Computed values

HSE06 gives an oxygen monovacancy (V_O) in HfZrO4 (HZO) (Pc) (polar orthorhombic phase, Hf and Zr in alternate (001) planes, charge +1, spin 1/2, on the O site with 1 Hf and 2 Zr at a mean 2.11 Å, about C1 symmetry, nucleus: Zr with 6 O at 2.10 to 2.22 Å, with the most spin) a f component of the site's PAW-sphere spin magnetisation of 0.001 electrons.